Calculated properties

Calculations on Ga8Se5S3 (space group P3m1) (+1% biaxial strain in the (0001) plane, other dimensions held) with PBE+D3(BJ) yield a calculated band gap of 0.8 eV.

Calculations on GaLiCs2Cl6 (space group Fm-3m) with HSE06 yield a calculated band gap of 4.0 eV.

With PBE, we obtain for InVC2 (space group P63mc) a calculated band gap of 0.5 eV.

Calculations on GeSi5N8 (space group I-4) with rev-vdW-DF2 yield a calculated band gap of 3.5 eV.

With PW91, we obtain for Ni2CoFe2 (space group I4mm) a calculated band gap of 0.0 eV.

Calculations on ZnNiLa2S6 (space group R-3) (+3% biaxial strain in the (0001) plane, other dimensions held) with PBE yield a calculated band gap of 0.0 eV.

Calculations on InAlSb2 (space group R3m) (on the lattice of GaAlSb2) with HSE06 yield a calculated band gap of 1.3 eV.

With HSE06@PBE, we obtain for LiCaN (space group Pnma) a calculated band gap of 2.5 eV.